When the reaction O-Sn(NMe2)3* + H2O → O-Sn(NMe2)2(OH)* + HNMe2 (co-reactant's ligand exchange; following O-H* + Sn(NMe2)4 → O-Sn(NMe2)3* + HNMe2; the grafted Sn is bonded to one O and one OH of the surface) on OH-terminated β-Ga2O3(010) with 5.8 terminal OH/nm² plus 5.8 bridging OH/nm² (surface supercell of 1.37 nm²) is calculated with r2SCAN+rVV10 (remark: the reference surface relaxed to a lower form; the saddle may be that of another motion), the transition-state interatomic distance of the Sn–O bond made in the reaction is 2.30 angstrom, the transition-state interatomic distance of the H–O bond made in the reaction is 1.42 angstrom, the transition-state interatomic distance of the H–N bond made in the reaction is 2.56 angstrom, the R(O-H) in the transition-state geometry, shorter of the two bonds broken is 0.96 angstrom, the transition-state interatomic distance of the O–H bond broken in the reaction, larger of two values is 1.05 angstrom and the TS bond length of the Ga–N bond that is cleaved is 3.43 angstrom.